Simulation summary

crystal, space group, case, method, result
H2P2ZrO6, "P-3, #147", -, HISS, theoretical E_g (direct) 7.235 eV; m_h* (harmonic average over directions) 2.300 m_0
(100) Fr2AsOF5 surface, "I4mm, #107", film 9.5 angstroms in thickness, HISS, theoretical E_g (direct) 5.917 eV
Sr2OTe, Cmcm, "(010) surface, 14.6 Å film", HISS, theoretical E_g (direct) 1.631 eV
(110) Ge5Te6 surface, "C2/m, #12", film 11.6 angstroms in thickness, HSE06 hybrid DFT, theoretical E_g (direct) 0.791 eV
(110) Na2LiRhH6 surface, "Fm-3m, #225", film 10.2 angstroms in thickness, HSEsol, theoretical E_g (direct) 3.975 eV
ordered Ba0.5Ca0.5O, "Pnma, #62", -, r2SCAN+rVV10, theoretical E_g (direct) 3.252 eV
(111) vacancy-ordered double perovskite rubidium hexaiodopalladate surface, -, film 19.1 angstroms in thickness, HSEsol, theoretical E_g (direct) 0.708 eV
(010) Pb3TeO4I2 surface, "Amm2, #38", film 8.6 angstroms in thickness, HSE06 hybrid DFT, theoretical E_g (direct) 1.985 eV